First-principles data

[r2SCAN+U] monoclinic Cu2Ni2PdF10 (space group P2_1/c): net spin moment = 0.0 μB/atom